First-principles data

indium gallium oxide (amorphous, 1 In per 5 Ga), O atom (bonded to 1 In and 2 Ga at 1.84 to 2.21 Å), defect-free, melt-quenched sample 6 by r²SCAN (remark: such values missed their lab check; a learned potential made the glass) -> ¹⁷O QCC (C_Q) 6.32 MHz, asymmetry parameter η of the electric field gradient tensor 0.27
indium gallium oxide (amorphous, 3 In per 1 Ga), O atom (bonded to 4 In; 3.53 Å from the defect) at interstitial H (charge -1; as a hydroxyl; nearest metals In at 2.6 Å, In at 2.6 Å, In at 3.0 Å, In at 3.0 Å and Ga at 3.2 Å) by r²SCAN (remark: such values missed their lab check; a learned potential made the glass; it may ionize in a larger cell; metals trap two of the electrons, and in HSE06 such forms are almost never as stable as charge +1; includes a lasting rearrangement of the glass) -> ¹⁷O QCC (C_Q) 3.55 MHz, asymmetry parameter η of the electric field gradient tensor 0.75
indium gallium oxide (amorphous, 1 In per 1 Ga), O atom (bonded to 2 In and 1 Ga at 1.82 to 2.09 Å), defect-free, melt-quenched sample 7 by r²SCAN (remark: such values missed their lab check; a learned potential made the glass) -> ¹⁷O QCC (C_Q) 4.50 MHz, asymmetry parameter η of the electric field gradient tensor 0.26
amorphous In2O3, O atom (bonded to 3 In at 1.99 to 2.13 Å), defect-free, quenched sample 5 by HSE06 on r2SCAN geometries (remark: such values missed their lab check; a learned potential made the glass) -> ¹⁷O QCC (C_Q) 3.90 MHz